DFT results

Formula  Space group  Method  Result
SrIrN  P4_2/mmc  DFT-r2SCAN  ρph(300 K) along the best-conducting direction (r2SCAN) 2.99 uOhm cm; resistivity anisotropy ρ_max/ρ_min (r2SCAN) 19.78; electrical resistivity due to phonon scattering at 77 K, calculated with Ziman's formula and the r2SCAN functional 0.51 uOhm cm; temperature coefficient of resistivity (TCR) due to electron-phonon scattering at room temperature, calculated with r2SCAN 0.50 % per K; Drude relaxation time at room temperature 36.5 fs; unscreened plasma frequency ωp from the r²SCAN functional 5.53 eV
Ti3B4Sb  P-6m2  DFT-r2SCAN  ρph(300 K) along the best-conducting direction (r2SCAN) 16.05 uOhm cm; resistivity anisotropy ρ_max/ρ_min (r2SCAN) 2.63; electrical resistivity due to phonon scattering at 77 K, calculated with Ziman's formula and the r2SCAN functional 2.71 uOhm cm; temperature coefficient of resistivity (TCR) due to electron-phonon scattering at room temperature, calculated with r2SCAN 0.40 % per K; Drude relaxation time at room temperature 14.4 fs; unscreened plasma frequency ωp from the r²SCAN functional 4.10 eV
SrZnAl2Si  I4mm  DFT-r2SCAN  ρph(300 K) along the best-conducting direction (r2SCAN) 22.74 uOhm cm; resistivity anisotropy ρ_max/ρ_min (r2SCAN) 3.5; ρph(77 K) from Ziman's resistivity formula 4.01 uOhm cm; temperature coefficient of resistivity (TCR) due to electron-phonon scattering at room temperature, calculated with r2SCAN 0.38 % per K; electron transport lifetime τtr at room temperature (Drude model, r2SCAN) 11.1 fs; unscreened plasma frequency ωp from the r²SCAN functional 3.84 eV
ThPtAl  P-62m  DFT-r2SCAN  ρph(300 K) along the best-conducting direction (r2SCAN) 26.24 uOhm cm
SrLaPt2Sb2  P-6m2  DFT-r2SCAN  ρph(300 K) along the best-conducting direction (r2SCAN) 26.42 uOhm cm; resistivity anisotropy ρ_max/ρ_min (r2SCAN) 6.6; electrical resistivity due to phonon scattering at 77 K, calculated with Ziman's formula and the r2SCAN functional 7.99 uOhm cm; temperature coefficient of resistivity (TCR) due to electron-phonon scattering at room temperature, calculated with r2SCAN 0.342 % per K; electron transport lifetime τtr at room temperature (Drude model, r2SCAN) 10.0 fs; unscreened plasma frequency ωp from the r²SCAN functional 3.65 eV
TiPd3  I4/mmm  DFT-r2SCAN  ρph(300 K) along the best-conducting direction (r2SCAN) 11.94 uOhm cm; resistivity anisotropy ρ_max/ρ_min (r2SCAN) 1.33; electrical resistivity due to phonon scattering at 77 K, calculated with Ziman's formula and the r2SCAN functional 2.19 uOhm cm; temperature coefficient of resistivity (TCR) due to electron-phonon scattering at room temperature, calculated with r2SCAN 0.362 % per K; electron transport lifetime τtr at room temperature (Drude model, r2SCAN) 21.4 fs; unscreened plasma frequency ωp from the r²SCAN functional 4.00 eV
NiZnAs  F-43m  DFT-r2SCAN  ρph(300 K) along the best-conducting direction (r2SCAN) 18.93 uOhm cm; resistivity anisotropy ρ_max/ρ_min (r2SCAN) 1; ρph(77 K) from Ziman's resistivity formula 3.52 uOhm cm; temperature coefficient of resistivity (TCR) due to electron-phonon scattering at room temperature, calculated with r2SCAN 0.35 % per K; electron transport lifetime τtr at room temperature (Drude model, r2SCAN) 6.5 fs; unscreened plasma frequency ωp from the r²SCAN functional 6.30 eV
ThZrBi  I4/mmm  DFT-r2SCAN  ρph(300 K) along the best-conducting direction (r2SCAN) 32.27 uOhm cm
Li3Pd4Pb  P4/mmm  DFT-r2SCAN  ρph(300 K) along the best-conducting direction (r2SCAN) 6.00 uOhm cm; resistivity anisotropy ρ_max/ρ_min (r2SCAN) 1.76; electrical resistivity due to phonon scattering at 77 K, calculated with Ziman's formula and the r2SCAN functional 1.63 uOhm cm; temperature coefficient of resistivity (TCR) due to electron-phonon scattering at room temperature, calculated with r2SCAN 0.36 % per K; Drude relaxation time at room temperature 17.1 fs; unscreened plasma frequency ωp from the r²SCAN functional 5.83 eV
CaNiAsH  P3m1  DFT-r2SCAN  ρph(300 K) along the best-conducting direction (r2SCAN) 12.83 uOhm cm; resistivity anisotropy ρ_max/ρ_min (r2SCAN) 2.28; electrical resistivity due to phonon scattering at 77 K, calculated with Ziman's formula and the r2SCAN functional 2.36 uOhm cm; relative temperature coefficient of the electron-phonon resistivity, d(ln ρ)/dT, at room temperature 0.39 % per K; electron transport lifetime τtr at room temperature (Drude model, r2SCAN) 12.3 fs; unscreened plasma frequency ωp from the r²SCAN functional 5.02 eV
Ba2PdRhN2  Pmmm  DFT-r2SCAN  ρph(300 K) along the best-conducting direction (r2SCAN) 4.49 uOhm cm; resistivity anisotropy ρ_max/ρ_min (r2SCAN) 29.61; electrical resistivity due to phonon scattering at 77 K, calculated with Ziman's formula and the r2SCAN functional 1.01 uOhm cm; temperature coefficient of resistivity (TCR) due to electron-phonon scattering at room temperature, calculated with r2SCAN 0.433 % per K; electron transport lifetime τtr at room temperature (Drude model, r2SCAN) 35.1 fs; unscreened plasma frequency ωp from the r²SCAN functional 4.31 eV
CsCl-type NiAl  -  DFT-r2SCAN  ρph(300 K) along the best-conducting direction (r2SCAN) 5.48 uOhm cm; resistivity anisotropy ρ_max/ρ_min (r2SCAN) 1; electrical resistivity due to phonon scattering at 77 K, calculated with Ziman's formula and the r2SCAN functional 0.76 uOhm cm; temperature coefficient of resistivity (TCR) due to electron-phonon scattering at room temperature, calculated with r2SCAN 0.37 % per K; Drude relaxation time at room temperature 16.8 fs; unscreened plasma frequency ωp from the r²SCAN functional 7.30 eV
La3PtIn5  P-62m  DFT-r2SCAN  ρph(300 K) along the best-conducting direction (r2SCAN) 72.27 uOhm cm; resistivity anisotropy ρ_max/ρ_min (r2SCAN) 1.31; electrical resistivity due to phonon scattering at 77 K, calculated with Ziman's formula and the r2SCAN functional 15.56 uOhm cm; temperature coefficient of resistivity (TCR) due to electron-phonon scattering at room temperature, calculated with r2SCAN 0.347 % per K; Drude relaxation time at room temperature 17.7 fs; unscreened plasma frequency ωp from the r²SCAN functional 1.88 eV
LiPt  P-6m2  DFT-r2SCAN  ρph(300 K) along the best-conducting direction (r2SCAN) 3.25 uOhm cm; resistivity anisotropy ρ_max/ρ_min (r2SCAN) 3.6; electrical resistivity due to phonon scattering at 77 K, calculated with Ziman's formula and the r2SCAN functional 0.72 uOhm cm; temperature coefficient of resistivity (TCR) due to electron-phonon scattering at room temperature, calculated with r2SCAN 0.362 % per K; electron transport lifetime τtr at room temperature (Drude model, r2SCAN) 23.0 fs; unscreened plasma frequency ωp from the r²SCAN functional 7.05 eV
Ca  P6_3/mmc  DFT-r2SCAN  ρph(300 K) along the best-conducting direction (r2SCAN) 7.71 uOhm cm; resistivity anisotropy ρ_max/ρ_min (r2SCAN) 1.42; electrical resistivity due to phonon scattering at 77 K, calculated with Ziman's formula and the r2SCAN functional 1.77 uOhm cm; temperature coefficient of resistivity (TCR) due to electron-phonon scattering at room temperature, calculated with r2SCAN 0.35 % per K; electron transport lifetime τtr at room temperature (Drude model, r2SCAN) 37.6 fs; unscreened plasma frequency ωp from the r²SCAN functional 3.68 eV
antifluorite Rh2P  -  DFT-r2SCAN  ρph(300 K) along the best-conducting direction (r2SCAN) 3.93 uOhm cm
TcIrSi2  Fm-3m  DFT-r2SCAN  ρph(300 K) along the best-conducting direction (r2SCAN) 5.70 uOhm cm; resistivity anisotropy ρ_max/ρ_min (r2SCAN) 1; electrical resistivity due to phonon scattering at 77 K, calculated with Ziman's formula and the r2SCAN functional 0.74 uOhm cm; temperature coefficient of resistivity (TCR) due to electron-phonon scattering at room temperature, calculated with r2SCAN 0.385 % per K; Drude relaxation time at room temperature 27.7 fs; unscreened plasma frequency ωp from the r²SCAN functional 5.56 eV
Ca2Cu  I4/mmm  DFT-r2SCAN  ρph(300 K) along the best-conducting direction (r2SCAN) 13.51 uOhm cm; resistivity anisotropy ρ_max/ρ_min (r2SCAN) 1.13; electrical resistivity due to phonon scattering at 77 K, calculated with Ziman's formula and the r2SCAN functional 2.96 uOhm cm; temperature coefficient of resistivity (TCR) due to electron-phonon scattering at room temperature, calculated with r2SCAN 0.346 % per K; electron transport lifetime τtr at room temperature (Drude model, r2SCAN) 14.1 fs; unscreened plasma frequency ωp from the r²SCAN functional 4.86 eV
MgIn3  Pm-3m  DFT-r2SCAN  ρph(300 K) along the best-conducting direction (r2SCAN) 8.56 uOhm cm; resistivity anisotropy ρ_max/ρ_min (r2SCAN) 1; electrical resistivity due to phonon scattering at 77 K, calculated with Ziman's formula and the r2SCAN functional 1.91 uOhm cm; temperature coefficient of resistivity (TCR) due to electron-phonon scattering at room temperature, calculated with r2SCAN 0.34 % per K; electron transport lifetime τtr at room temperature (Drude model, r2SCAN) 7.5 fs; unscreened plasma frequency ωp from the r²SCAN functional 8.72 eV
LaO  P4/nmm  DFT-r2SCAN  ρph(300 K) along the best-conducting direction (r2SCAN) 23.13 uOhm cm; resistivity anisotropy ρ_max/ρ_min (r2SCAN) 6.01; electrical resistivity due to phonon scattering at 77 K, calculated with Ziman's formula and the r2SCAN functional 4.24 uOhm cm; temperature coefficient of resistivity (TCR) due to electron-phonon scattering at room temperature, calculated with r2SCAN 0.395 % per K; electron transport lifetime τtr at room temperature (Drude model, r2SCAN) 25.3 fs; unscreened plasma frequency ωp from the r²SCAN functional 2.46 eV
Pt2Si  I4/mmm  DFT-r2SCAN  ρph(300 K) along the best-conducting direction (r2SCAN) 3.52 uOhm cm; resistivity anisotropy ρ_max/ρ_min (r2SCAN) 1.32; electrical resistivity due to phonon scattering at 77 K, calculated with Ziman's formula and the r2SCAN functional 0.79 uOhm cm; relative temperature coefficient of the electron-phonon resistivity, d(ln ρ)/dT, at room temperature 0.36 % per K; electron transport lifetime τtr at room temperature (Drude model, r2SCAN) 21.2 fs; unscreened plasma frequency ωp from the r²SCAN functional 7.41 eV
ScIr3B  Pm-3m  DFT-r2SCAN  ρph(300 K) along the best-conducting direction (r2SCAN) 28.22 uOhm cm; resistivity anisotropy ρ_max/ρ_min (r2SCAN) 1; electrical resistivity due to phonon scattering at 77 K, calculated with Ziman's formula and the r2SCAN functional 5.47 uOhm cm; temperature coefficient of resistivity (TCR) due to electron-phonon scattering at room temperature, calculated with r2SCAN 0.35 % per K; Drude relaxation time at room temperature 10.4 fs; unscreened plasma frequency ωp from the r²SCAN functional 4.08 eV
Lu2NiIr  Fm-3m  DFT-r2SCAN  ρph(300 K) along the best-conducting direction (r2SCAN) 6.23 uOhm cm; resistivity anisotropy ρ_max/ρ_min (r2SCAN) 1; electrical resistivity due to phonon scattering at 77 K, calculated with Ziman's formula and the r2SCAN functional 1.23 uOhm cm; temperature coefficient of resistivity (TCR) due to electron-phonon scattering at room temperature, calculated with r2SCAN 0.347 % per K; electron transport lifetime τtr at room temperature (Drude model, r2SCAN) 24.5 fs; unscreened plasma frequency ωp from the r²SCAN functional 5.67 eV
ordered Ba0.5Sr0.5Cu  R3m  DFT-r2SCAN  ρph(300 K) along the best-conducting direction (r2SCAN) 25.40 uOhm cm; resistivity anisotropy ρ_max/ρ_min (r2SCAN) 1.04; electrical resistivity due to phonon scattering at 77 K, calculated with Ziman's formula and the r2SCAN functional 5.37 uOhm cm; temperature coefficient of resistivity (TCR) due to electron-phonon scattering at room temperature, calculated with r2SCAN 0.34 % per K; electron transport lifetime τtr at room temperature (Drude model, r2SCAN) 23.2 fs; unscreened plasma frequency ωp from the r²SCAN functional 2.86 eV